DFT (PBEsol) run on Y2Pt10Cd3Ga [Amm2] finished: volume = 16.6 Å³/atom
DFT (PBEsol) run on NiRuF6 [P312], uniaxial strain ∥ [1-100]: -2% finished: volume = 11.3 Å³/atom
MACE-MPA-0 (machine-learned potential) run on MnCoZrSi2 [I-4m2] finished: volume = 14.1 Å³/atom
rev-vdW-DF2 run on Mo2VSe6 [C2/m] finished: volume = 20.7 Å³/atom
MACE-MPA-0 (machine-learned potential) run on Na2ZrTeO6 [R-3] finished: volume = 12.5 Å³/atom
r2SCAN meta-GGA run on Sr2CoPO6 [Fm-3m] finished: volume = 10.6 Å³/atom
PET-MAD-S 1.6 (machine-learned potential) run on PbZnSSe [R-3m] finished: volume = 22.3 Å³/atom
N12 run on Ba2SrAl2As4 [C2/m] finished: volume = 27.2 Å³/atom
r2SCAN meta-GGA run on InNi3Sn3 [Cm] finished: volume = 17.7 Å³/atom
MACE-MPA-0 (machine-learned potential) run on MnPt2Co3 [C2/m] finished: volume = 13.0 Å³/atom
rVV10 run on ordered As2Se0.5S0.5 [P-3m1] finished: volume = 22.7 Å³/atom
HSE06+D3 run on C5N4 [R3c] finished: volume = 15.0 Å³/atom
DFT (PBEsol) run on FeIr7 [Fm-3m] (remark: not the ground state) finished: volume = 13.8 Å³/atom
r2SCAN meta-GGA run on HfCo2NiSi5 [P3m1], uniaxial strain ∥ [0001]: -0.8% finished: volume = 13.8 Å³/atom
LAK run on MgZrPd2 [P4/mmm] finished: volume = 18.5 Å³/atom
BLYP run on NaInHfF6 [P312] finished: volume = 19.8 Å³/atom